Computed values

compound  space group  case  theory  remark  minimum principal value of the onsite force-constant tensor Φii of the platinum atom [eV/Å²]  on-site IFC of Pt (intermediate axis) [eV/Å²]  on-site force constant of Pt along the stiffest direction [eV/Å²]
3C-SiC  F-43m  Pt on C's site, neutral  r²SCAN  -  21.0  21.0  25.9
C  Fd-3m  Pt on C's site, charge -1, 3 unpaired electrons  HSE06  its small supercell probably lowers the symmetry; from a small supercell, whose images affect the defect strongly  46.0  46.3  46.3